According to LAK on r²SCAN geometries, an O atom (bonded to 2 In and 2 Ga; 2.45 Å from the defect) at an O vacancy holding one H (charge -1; as H on metal; the missing O was bonded to 2 In and 2 Ga; nearest metals Ga at 1.8 Å, In at 2.4 Å, Ga at 2.5 Å, In at 3.1 Å and In at 3.3 Å) in non-crystalline In–Ga–Zn oxide with [In]:[Ga]:[Zn] = 2:3:1 (remark: such values missed their lab check; a learned potential made the glass; it may ionize in a larger cell; metals trap two of the electrons, and in HSE06 such forms are almost never as stable as charge +1) has a ¹⁷O NMR quadrupolar coupling parameter C_Q of 3.75 MHz. According to r²SCAN, P substituting for Ru at the coincidence interface of RuAl(110) with Ti-terminated TiN(111) (areal solute density 1/1.64 nm⁻², commensurate 13:21 surface cells, θ = 11.3°, ε(TiN) = 1.7%, -1.2%) (remark: not checked against measurements; an idealized interface, with no sites tried inside the TiN; a lower, rearranged form isn't counted) has an energy change on moving the solute from a substitutional site in bulk RuAl to the most stable segregation site of -0.64 eV.